r²SCAN run on ZrTaReMoS8 in Pmm2 finished: N(E) within ~0.4 eV of EF = 0.342 states/eV per atom
PBEsol run on Ba3Bi2O7 in I4/mmm finished: N(E) within ~0.4 eV of EF = 0.138 states/eV per atom
PBEsol run on Mn5Co6Si in Immm, biaxially strained by +4.5% in the (001) plane (remark: doubtful) finished: N(E) within ~0.4 eV of EF = 0.782 states/eV per atom, total energy per atom referenced to zero strain = 54.07 meV atom⁻¹
r²SCAN run on LaSc2O4 in Cmcm finished: N(E) within ~0.4 eV of EF = 0.263 states/eV per atom, G_VRH = 88.63 GPa, Hill Young's modulus EH = 226.6 GPa, Poisson's ratio νH in the Hill approximation = 0.278, polycrystalline longitudinal sound velocity = 7.272 km/s, transverse acoustic velocity vT in polycrystalline form = 4.030 km/s
PBEsol+SOC run on MgPt2Ni in P4/mmm, spins alternating (100) planes (remark: doubtful) finished: N(E) within ~0.4 eV of EF = 0.977 states/eV per atom, largest local magnetic moment (spin contribution) = 0.001 μ_B, total energy relative to the FM-initialised calculation = 2.97 meV per Ni atom
rVV10 run on ZrSnPt3Se10 in P3m1, -0.8% biaxial strain in the (0001) plane finished: N(E) within ~0.4 eV of EF = 0.213 states/eV per atom, total energy per atom referenced to zero strain = 1.344 meV atom⁻¹, half-trace of the in-plane stress tensor (compression negative) = -1.133 GPa
r²SCAN run on LiCu2F4 in Fd-3m, lattice fixed to that of LiAg2F4 finished: N(E) within ~0.4 eV of EF = 0.743 states/eV per atom, spin polarization near the Fermi level = -99.78 %, largest local magnetic moment (spin contribution) = 0.438 μ_B
PBEsol run on W2Cu5Pt7Pd2 in I-42m finished: N(E) within ~0.4 eV of EF = 0.616 states/eV per atom
r²SCAN run on Sc4AgZn2Al in C2/m, R-3m configuration finished: N(E) within ~0.4 eV of EF = 0.692 states/eV per atom
PBEsol run on Nb5TiC3N3 in P3m1 finished: N(E) within ~0.4 eV of EF = 0.557 states/eV per atom, spin polarization near the Fermi level = 4.02 %, largest local magnetic moment (spin contribution) = 0.334 μ_B
r2SCAN+rVV10 run on Cr4InGa in P4/nmm (remark: doubtful: the cells may be in different spin or electronic states, so their differences needn't come from the stated change) finished: N(E) within ~0.4 eV of EF = 0.501 states/eV per atom
HSE06 run on Mn3Pt5 in P2/m, biaxially strained by -1% in the (001) plane finished: N(E) within ~0.4 eV of EF = 0.359 states/eV per atom, largest local magnetic moment (spin contribution) = 4.277 μ_B
LDA run on Sc2IrNi2Pt in C2/c finished: N(E) within ~0.4 eV of EF = 0.867 states/eV per atom
WC run on Ga6PSb5 in Pmmm finished: N(E) within ~0.4 eV of EF = 0.475 states/eV per atom
LDA run on FeCo9Pd2 in P3m1, on the lattice of FeCo9Ni2 finished: N(E) within ~0.4 eV of EF = 1.276 states/eV per atom, spin polarization near the Fermi level = -6.17 %, largest local magnetic moment (spin contribution) = 1.825 μ_B
r²SCAN run on Co3Pt2PdNi6 in Pmm2 finished: N(E) within ~0.4 eV of EF = 0.968 states/eV per atom, spin polarization near the Fermi level = -70.69 %, largest local magnetic moment (spin contribution) = 2.098 μ_B
mBEEF run on TaNb6Co6 in R-3m, biaxially strained by +1.5% in the (10-10) plane finished: N(E) within ~0.4 eV of EF = 1.021 states/eV per atom
r²SCAN run on MgNb5O12 in C2 finished: N(E) within ~0.4 eV of EF = 0.272 states/eV per atom
PBEsol run on ScVNO in P4/mmm finished: N(E) within ~0.4 eV of EF = 0.378 states/eV per atom, largest local magnetic moment (spin contribution) = 1.934 μ_B
MS-B86bl run on Cu3Pb in R-3m finished: N(E) within ~0.4 eV of EF = 0.309 states/eV per atom
r²SCAN run on MgFeO2 in P4/mmm finished: N(E) within ~0.4 eV of EF = 0.513 states/eV per atom, spin polarization near the Fermi level = -99.98 %, largest local magnetic moment (spin contribution) = 3.660 μ_B
r2SCAN+SOC run on TiRuSi in Pnma, biaxially strained by -1.5% in the (001) plane finished: N(E) within ~0.4 eV of EF = 0.458 states/eV per atom
r2SCAN-L run on W2MoSiC4 in P3m1, biaxially strained by -3% in the (0001) plane finished: N(E) within ~0.4 eV of EF = 0.484 states/eV per atom
PBEsol run on Co3Ni3GeSi5 in Pmm2, -1% biaxial strain in the (001) plane finished: N(E) within ~0.4 eV of EF = 0.413 states/eV per atom, spin polarization near the Fermi level = -18.62 %, largest local magnetic moment (spin contribution) = 0.464 μ_B, total energy per atom referenced to zero strain = 2.702 meV atom⁻¹, half-trace of the in-plane stress tensor (compression negative) = -3.820 GPa